Formula  Space group  System  Functional  Remark  Surface energy [J m-2]
(001)-oriented cubic cadmium selenide surface  Fm-3m  8.5 Å thick layer  DFT-PBEsol  -  0.34
(100)-oriented tetragonal potassium tetrafluoroaluminate surface  I-4m2  7.3 Å thick layer  DFT-PBEsol  -  0.17
(110)-oriented tetragonal MoWGe2Si2 surface  P4mm  7.0 Å thick layer  DFT (r2SCAN)  doubtful: it includes the strain energy of another functional's geometry  2.08
(11-20)-oriented rhombohedral Al2NP surface  R-3m  9.4 Å thick layer  DFT (LDA)  doubtful: it includes the strain energy of another functional's geometry  0.50
(001)-oriented monoclinic CoIrSi2 surface  P21  13.9 Å thick layer  DFT-PBE  -  1.50
(100)-oriented tetragonal MoCaS2Cl surface  I-4m2  7.6 Å thick layer  DFT-PBE  doubtful: it includes the strain energy of another functional's geometry  0.24
FeB-type TiSi  Pnma  (010) surface, 3.6 Å film  DFT-PBEsol  doubtful: it includes the strain energy of another functional's geometry  2.18
(0001)-oriented trigonal Mg2YbSb2 surface  P-3m1  7.4 Å thick layer  DFT-PBE  doubtful: it includes the strain energy of another functional's geometry  0.53